Calculated properties

Formula; Symmetry; System; Functional; Remark; Result
cubic diamond (C); -; Tc at a substitutional site, charge +1, spin 1, about Td symmetry, nucleus: C with 4 C at 1.52 to 1.55 Å, 3.93 Å from the atom with the most spin, mean of 12 alike; HSE06; -; "smallest-magnitude principal value of the ¹³C hyperfine tensor 0.60 MHz; middle principal component of the carbon-13 HFC tensor (ordered by magnitude) 0.69 MHz; A(¹³C) principal value (largest in magnitude) 2.00 MHz; core-polarization correction to the ¹³C Fermi-contact hyperfine coupling -0.13 MHz"
aqueous-phase scission of the silicon–oxygen bond in SiF3-OSi(OH)3 (a molecular model for SiO2) by HF; -; 1 extra explicit H2O, 1 M etchant, associative mechanism; DLPNO-CCSD(T)/CBS//B3LYP-D4 plus ωB97M-V/SMD solvation; "this method missed its lab check; rough, as its top isn't a saddle"; "Gibbs free energy of activation ΔG‡ at 25 °C for the greatest climb from the reactants or any previously reached minimum 43.2 kJ mol⁻¹; log10 of the per-bond transition state theory rate in s⁻¹ at 25 °C in 1 M etchant 5.2"
product complex of the gas-phase reaction Mo(N(CH3)2)4 + Si(NH2)4 → Mo(N(CH3)2)3(NH2) + Si(NH2)3(N(CH3)2); -; "singlet; second reactant: a molecular model of an amino group; surface modeled: silicon nitride"; PW6B95-D3(BJ)//ωB97X-D3(BJ); "not checked against measurements; spin-contaminated"; enthalpy relative to the separated reactants at 298 K -10.9 kJ mol⁻¹
SiH3Cl* → SiH2Cl* + H* on the Si-terminated MnP-type RhSi(011) surface (b < a < c setting) with 12.6 Si nm⁻² preadsorbed; -; surface cell area 1.58 nm²; rev-vdW-DF2; "this method missed its lab check on clean surfaces' barriers; the search may have missed a lower arrangement of the layer"; "barrier height from the adsorbed reactant to the transition state 0.39 eV; reverse activation barrier from the separately adsorbed products 1.14 eV; ETS − E(gas-phase reactant) 0.04 eV"
diamond cubic Si; Fd-3m; Au on Si's site next to interstitial vanadium (V, which isn't a vacancy), charge +1, spin 1/2, about C2v symmetry, nucleus: Si with 3 Si at 2.35 to 2.39 Å, 1 V at 2.43 Å and 1 Au at 2.46 Å, 2.43 Å from the atom with the most spin, mean of 2 alike; HSE06; "the ground state is unsure; may be spin-contaminated"; "N↑ − N↓ in the atom's Voronoi cell -0.146 electrons; atomic s spin population ρs (PAW sphere) -0.011 electrons; spin-up minus spin-down p occupation in the atom's PAW sphere -0.069 electrons; d-orbital spin population in the atom's PAW sphere 0.005 electrons"
the reaction Ir(CH2CHCH2)3* + O* → Ir(CH2CHCH2)2* + CH2CH(CH2)O* on Ir(211) precovered with 7.7 O per nm²; -; 1.82 nm² cell; harmonic transition-state theory on r2SCAN+rVV10//rev-vdW-DF2; "the same calculation in rev-vdW-DF2 missed its lab check on clean surfaces' barriers; the barrier may be too low, as DFT didn't follow the whole path; DFT didn't follow the whole path; may be too fast, as any rise to the separated fragments isn't counted"; "log₁₀(k1/s⁻¹), forward step, per site with θ = 1 for each adsorbed reactant, T = 200 °C -13.0; log₁₀(k1/s⁻¹), forward step, per site with θ = 1 for each adsorbed reactant, T = 300 °C -8.4; log₁₀(k1/s⁻¹), forward step, per site with θ = 1 for each adsorbed reactant, T = 400 °C -5.1"
Hf(HBr)(NH2)Br2* fragmentation step giving Hf(NH2)Br2* + HBr* on a HfN(100) slab with an Hf/N mixed termination; -; -; harmonic transition-state theory on rev-vdW-DF2; "this method missed its lab check on barriers; a structure isn't fully relaxed; a bond is so stretched that an adsorbate may be little more than its pieces; freeing the products takes more than this barrier; the barrier may be far too high, as the path may not begin at the reactant's lowest pose; only an estimate, as no saddle converged; a reactant or product has no intact minimum"; "log10 of the forward rate constant in s⁻¹ at 200 °C 7.2; log10 of the forward rate constant in s⁻¹ at 300 °C 8.1; log10 of the forward rate constant in s⁻¹ at 400 °C 8.7"
interstitial H near the interface of amorphous La2O3 on amorphous HfO2; -; 1.2 Å into the amorphous La2O3 from interface 1, bonded to 1 O at charge +1, bonded to 3 La at charge -1, Fermi level at the VBM of amorphous La2O3, against H2 molecules; r2SCAN; "one site in one model; not converged with the cell's size; not checked against measurements"; formation energy of the defect with charge q = -1 2.16 eV
uncovered In0.5Ga0.5As (110) crystal face; -; "etch step *In + *AsH2 + HF(g) → *In-F + AsH3(g) (HF turning AsH2 into AsH3, with its F going to In; once the site has reacted with 2 HF), 1.46 nm² surface cell"; RPBE//r2SCAN+rVV10; "not checked against measurements; a higher saddle may lie on the way; the alloy is an ordered stand-in; the barrier may be largely the molecule's release from another site; the saddle covers only a later part of the step"; "activation energy from the adsorbed state 0.41 eV; ΔE‡ measured from the separated reactants 0.35 eV; overall energy barrier (largest increase from any state to a subsequent one, including desorption) 0.41 eV"
pristine p(2×2)-reconstructed Ge(100) with buckled dimers; -; "N atom (in H3N2; bonded to H and N, and to Ge of the surface) of the adsorbed product of the step N2H4 → NHNH2* + H* (N2H4 dissociates at a bond to H), adsorbed at a surface density of 0.78 × 10¹⁴ per cm²"; PBEsol ΔSCF on r2SCAN+rVV10 geometries; the product may have lower forms; BE(N 1s) relative to E_vac of the surface prior to adsorption (single-line experimental calibration) 404.09 eV
free-standing (111) slab of polar orthorhombic (Pca21) HfO2 with 6 cation layers; -; polar axis c, with 1 × (OH⁻ added on the positive face and H⁺ added on the negative face), doped with 1 Si for Hf per 45 Å² cell, dopants in the middle layers; LDA on r2SCAN+rVV10 geometries; not checked against measurements; E_sol (α-cristobalite in, m-HfO2 out) 1.884 eV per Si
SiO2 on the polar faces of GaN; -; "N atom (bonded to 4 Ga at 1.96 to 2.00 Å; 2.9 Å from the defect's centre; 1.6 Å into the GaN from the interface at the Ga face (0001) of GaN) at an N vacancy (charge -1; 3.9 Å into the GaN from the interface at the Ga face (0001) of GaN) in a stack"; r2SCAN ΔSCF on HSE06 geometries; "atoms' shifts narrowly missed their lab check; one small model of the interface"; N 1s core-level shift (CLS) from the mean binding energy inside the GaN in the absence of the defect -0.60 eV
4H-SiC; P63mc; Mg on Si's site next to P on C's site, on the quasi-cubic site of C and the quasi-cubic site of Si, net spin 2 μB at charge +1 and 1 μB at charge 0; HSE06; "the spin is unsure; such values missed their lab check"; "lattice relaxation energy in charge state +1, starting from the relaxed structure of charge state 0 0.36 eV; Huang–Rhys factor in charge state +1, starting from the geometry of charge state 0 5.8; effective phonon energy ħΩ in charge state +1, along the +1/0 configuration coordinate 53 meV; lattice relaxation energy in charge state 0, starting from the relaxed structure of charge state +1 0.39 eV; Huang–Rhys factor in charge state 0, starting from the geometry of charge state +1 6.1; effective phonon energy ħΩ in charge state 0, along the +1/0 configuration coordinate 57 meV"
Sr,Nb-codoped polar orthorhombic HfO2 (Pca2₁) with 3.12% Sr and 6.25% Nb on the cation sites; -; cell relaxed to zero stress, single Hf29Nb2SrO64 SQS, all units switched together through Pbcm, oxygen penetrating the cation planes; r2SCAN+rVV10; "this method missed its lab check; real films switch at far lower fields"; "ideal coercive field from the steepest point of the switching energy profile, forward 17.6 MV/cm; backward intrinsic coercive field (maximum-slope estimate from the switching path) 18.4 MV/cm"
the reaction Al(CH3)2Cl* → Al(CH3)Cl* + CH3* on Al/Sc-terminated Al3Sc(111) precovered with 2.5 Me-amd per nm²; -; 2.03 nm² cell, Me-amd: N,N'-dimethylacetamidinate; harmonic transition-state theory on optB88-vdW//rev-vdW-DF2; "the same calculation in rev-vdW-DF2 missed its lab check on clean surfaces' barriers; the layer rearranges into a higher form than its reference, and a lower one may exist; may be too fast, as any rise to the separated fragments isn't counted"; "log10 of the forward rate constant in s⁻¹ at 200 °C 3.9; log10 of the forward rate constant in s⁻¹ at 300 °C 5.4; log10 of the forward rate constant in s⁻¹ at 400 °C 6.4; common logarithm of the reaction probability per surface collision from the gas phase at 300 °C, layer blocking not included -1.2"
clean (0001) surface of Co; -; reaction AlMe3 → AlMe2* + Me* (dissociative adsorption), 0.84 nm² surface cell; RPBE//r2SCAN+rVV10; "not checked against measurements; other bonds change too"; overall reaction energy, from the separated reactants to the product -0.64 eV